DFT results

Compound	Symmetry	System	Functional	Remark	Result
elementary step CH3C(CH)CHC(CH)CH3* + O* → CH3C(C)CHC(CH)CH3* + OH* on Ru(10-15)	-	-	harmonic transition-state theory on optB88-vdW//rev-vdW-DF2	the same calculation in rev-vdW-DF2 missed its lab check on barriers	log10 k_fwd (s⁻¹ per site, unit coverages) at 200 °C 3.0; log10 k_fwd (s⁻¹ per site, unit coverages) at 300 °C 4.8; log10 k_fwd (s⁻¹ per site, unit coverages) at 400 °C 6.1; log10 of the site-normalized backward rate constant in s⁻¹ at unit coverages, 300 °C 2.6
amorphous mixed oxide of indium, gallium and zinc in the atomic proportions 3:1:1	-	In atom (bonded to 5 O; 2.47 Å from the defect) at an O vacancy holding two H (charge +2; as one H on metal and a hydroxyl; the missing O was bonded to 2 In and 2 Zn; nearest metals In at 2.0 Å, Zn at 2.2 Å, In at 2.4 Å, Zn at 2.7 Å and Zn at 3.1 Å)	DFT-r2SCAN	such values missed their lab check, which had only other elements; a learned potential made the glass	¹¹⁵In C_Q -117 MHz; asymmetry ηQ of the quadrupole coupling tensor 0.14
Al5Mo	R-3c	jump of one host Al atom into a neighboring Al vacancy, 2.76 Å jump with fractional vector 0.32, 0.33, -0.09, from the 12c Al site to the 18e Al site	DFT-r2SCAN	not checked against measurements	energy barrier Eb 0.96 eV; energy barrier for the reverse jump 0.75 eV
Bi2Ge3Te6	R3m	r2SCAN structure	DFT-r2SCAN	without dispersion, so weakly bound layers or chains may lie too far apart; its Fermi surface is small, so slight doping could change this greatly; it has a gap, or nearly one, in some functional, so may be no metal	G/A (ballistic) across (0001) 0.0174 ×10¹⁵ S/m²; G/A (ballistic) across (10-10) 0.0244 ×10¹⁵ S/m²; G/A (ballistic) across (11-20) 0.0251 ×10¹⁵ S/m²; G/A (ballistic) across (10-11) 0.0245 ×10¹⁵ S/m²
WH2 adsorbed on W(110)	-	-	optB88-vdW//rev-vdW-DF2	the same calculation in rev-vdW-DF2 missed its lab check	formation energy from bulk W and gaseous H2 -0.19 eV
CoSi2	Fm-3m	Co vacancy	PBEsol + dilute-defect thermodynamics with r2SCAN vibrations	the same calculation in r2SCAN missed its lab check on diffusion in compounds; the vibrations may not be converged with the k-points	log10 of the equilibrium defect concentration per lattice site at 400 °C in the stoichiometric crystal -6.3; log10 of the equilibrium defect concentration per lattice site at 400 °C with 0.2 at.% excess Co -9.8; log10 of the equilibrium defect concentration per lattice site at 400 °C with 0.2 at.% excess Si -3.8
amorphous Ga-Zn oxide (Ga:Zn = 1:5)	-	Zn atom (bonded to 4 O; 2.44 Å from the defect) at interstitial H (charge +1; as a hydroxyl; nearest metals Zn at 2.4 Å, Zn at 2.5 Å, Zn at 2.5 Å, Zn at 2.6 Å and Zn at 2.6 Å)	DFT-r2SCAN	such values missed their lab check; a learned potential made the glass	⁶⁷Zn quadrupolar coupling constant C_Q -18.2 MHz; asymmetry ηQ of the quadrupole coupling tensor 0.35
amorphous mixed oxide of indium, gallium and zinc in the atomic proportions 1:1:4	-	O atom (bonded to 1 Ga and 2 Zn; 2.91 Å from the defect) at an O vacancy holding two H (charge +2; as one H on metal and a hydroxyl; the missing O was bonded to 2 Ga and 1 Zn; nearest metals Ga at 1.8 Å, Zn at 1.9 Å, Ga at 2.0 Å, Ga at 3.2 Å and Ga at 3.4 Å)	LAK on r2SCAN geometries	such values missed their lab check; a learned potential made the glass; the sign means little, as η is near 1	oxygen-17 quadrupolar coupling C_Q -3.99 MHz
single Hf atom on S-deficient freestanding monolayer 1T-SnS2, with a closest pair of S atoms removed from the top and bottom surfaces	-	-	HSE06+rVV10 on r2SCAN+rVV10 geometries	the same calculation in r2SCAN+rVV10 missed its lab check; a lower state that displaces an atom of the sheet isn't counted	E_bind at the most favourable binding site, free-atom reference, positive when bound 7.94 eV; most favourable site energy, adatom on the perfect sheet taken as zero -1.59 eV
amorphous HfO2 surface bearing 6.7 OH groups per nm²	-	reaction Hf(NMe2)4 → HfC8H24N4(H)* (in which the surface's O-H bond parts, with what it took from the surface in brackets; Hf(NMe2)4 = tetrakis(dimethylamido)hafnium) at a full inhibitor layer of trimethoxy(phenyl)silane (bound by SiPh(OMe)3 + H* → SiC8H11O2* + CH4O; 2.5 per nm²), less one molecule per cell,, 1.19 nm² cell, gas at 10 Pa	transition-state theory on HSE06-D3(BJ)//r2SCAN+rVV10	not checked against measurements; one patch of a glass that a learned potential made; the reference layer relaxed to a lower form; with estimated vibrations	log10[k(250 °C)/s⁻¹] for the adsorbed precursor state reacting 4.1
the gas-phase dissociative ionization e⁻ + Mo(CF3)F5 → Mo(CF3)F4⁺ (rearranged) + F + 2 e⁻	-	-	B2GP-PLYP-D3(BJ)//ωB97X-D3(BJ)	not checked against measurements	thermochemical onset at 0 K 12.73 eV
loss of H⁺ from [Fe(C2H3N3)(H2O)5]²⁺ to form [Fe(C2H2N3)(H2O)5]⁺ in aqueous solution	-	ligand, in any protonation state: 1,2,4-triazole	r2SCAN-D4/SMD//B3LYP-D4 with no outer waters and a literature proton hydration energy	the same calculation in ωB97M-V/SMD missed its lab check; the method's mean absolute error on like measurements is 4.0 log units	pKa (25 °C) 7.6
a-Si3N4 surface at coverages of 4.3 nm⁻² for NH2 and 4.3 nm⁻² for NH	-	etch step (*N)3SiF + HF(g) → (*N)2SiF2 + *NH (HF breaking the Si-N back bond), at the Si that starts bonded to F at 1.60, N at 1.73, N at 1.76 and N at 1.78 Å, whose 1.78 Å bond breaks, 1.16 nm² cell	rev-vdW-DF2//r2SCAN+rVV10	not checked against measurements; one patch of a glass that a learned potential made; one site of one small amorphous model; the surface is metastable, as it has a lower form	E_ads = E(surface + reactant) − E(surface) − E(reactant) -0.75 eV
[Sn(C6H4O2)(OH)2]²⁻ dianion in the aqueous phase	-	distorted seesaw, singlet, ligand bound by 2 phenolic O; ligand, in any protonation state: catecholate	B3LYP-D4/C-PCM with no outer waters	-	highest ν_harm 3793 cm^-1
gas-phase reaction TiCl3(NHiPr) → TiCl3 + NHiPr	-	-	PBE0-D3(BJ)	-	length of the Ti-N bond to the dissociating ligand before dissociation 1.823 Å; total bond order to the leaving ligand (Wiberg-Mayer analysis) 1.24; compliance-based force constant of the bond that breaks 399 N/m; net Bader charge on the leaving group in the reactant -0.33 e; electronic bond dissociation energy without fragment relaxation 352 kJ mol⁻¹
gas-phase dissociative ionization e⁻ + B(OiPr)2 → B(OiPr)⁺ + OiPr + 2 e⁻	-	-	ωB97M-V//ωB97X-D3(BJ)	not checked against measurements	thermochemical onset at 0 K 12.16 eV
reaction 1/2 [Ta(CH3O)5]2(g) + 8 AlH3(N(CH3)3)(g) → Al3Ta(s) + 5 AlH2(CH3O)(g) + 8 N(CH3)3(g) + 7 H2(g)	-	-	RPBE//rev-vdW-DF2	this method missed its lab check, putting depositions too far uphill	E_elec(products) − E_elec(reactants) 1.15 eV; free energy of reaction, ΔGr, at 200 °C and a partial pressure of 1 bar for each gas -7.17 eV; free energy of reaction, ΔGr, at 300 °C and a partial pressure of 1 bar for each gas -8.75 eV; free energy of reaction, ΔGr, at 400 °C and a partial pressure of 1 bar for each gas -10.32 eV
fluorine-terminated Ge(111) surface	-	reaction H2(g) + F* → H* + HF(g) (exchange with a surface group; the two bonds swap partners) at a surface Ge atom, 1.25 nm² cell	r2SCAN+rVV10	not checked against measurements; a state may be no true minimum	reaction energy to the adsorbed product state, referenced to the separated reactants, before desorption -0.18 eV; desorption energy of the volatile product 0.32 eV
anatase titanium dioxide	I4_1/amd	Cr substituting for Ti, in its lowest form at each charge	DD-r2SCAN	the supercell may bias an open shell's anisotropy; not checked against measurements	strain derivative of the formation energy in charge state 0 under tensile biaxial strain in the (001) plane 0 meV/%; lowest slope of formation energy vs. tensile strain among defect orientations, uniaxial stress along [100], charge 0 -35 meV/%; dE_f/dε for uniaxial stress ∥ [100] (ε > 0 in tension, q = 0, max. over orientations) 35 meV/%
COF2 adsorbed on the clean Cu(111) surface	-	coverage 1.14 per nm², intact	r2SCAN+rVV10	-	sum of the net atomic Bader charges over the adsorbate -0.06 e; Φ(with adsorbate) − Φ(without adsorbate) -0.27 eV
amorphous In-Ga-Zn oxide (In:Ga:Zn = 1:3:2)	-	O atom (bonded to 3 In and 1 Zn at 1.94 to 2.25 Å), defect-free, quenched sample 3	r2SCAN with semicore states	such values missed their lab check; a learned potential made the glass	oxygen-17 quadrupolar coupling C_Q 1.83 MHz
the gas-phase dissociation BHEt2 → BEt2 + H	-	-	CCSD(T)//ωB97X-D3(BJ)	not checked against measurements	bond dissociation energy at 0 K 4.41 eV
decomposition of adsorbed CH3CCCCH3 to adsorbed CH3CC and adsorbed CH3C on Al/Ni-terminated NiAl(110)	-	-	harmonic transition-state theory on optB88-vdW//rev-vdW-DF2	the same calculation in rev-vdW-DF2 missed its lab check on barriers	log10 of the forward rate coefficient in s⁻¹ at 200 °C 0.1; log10 of the forward rate coefficient in s⁻¹ at 300 °C 2.4; log10 of the forward rate coefficient in s⁻¹ at 400 °C 4.0; log10 of the site-normalized backward rate constant in s⁻¹ at unit coverages, 300 °C 3.7
amorphous mixed oxide of indium, gallium and zinc in the atomic proportions 2:2:1	-	In atom (with a share of the trapped electrons; neighbours O at 2.15, 2.21, 2.23, 2.24 and 2.30 Å; nearest metal In at 2.90 Å; 4.12 Å from the defect) at interstitial H (charge -1; as a hydroxyl; nearest metals In at 2.6 Å, In at 2.6 Å, In at 2.7 Å, Ga at 2.8 Å and In at 2.8 Å)	r2SCAN ΔSCF	not checked against measurements; a learned potential made the glass; it may ionize in a larger cell; metals trap two of the electrons, and in HSE06 such forms are almost never as stable as charge +1; without the cell's charged background, about 0.2 eV higher per unit of positive charge	In 3d core-level shift (CLS) from the mean In binding energy in the pristine film -0.54 eV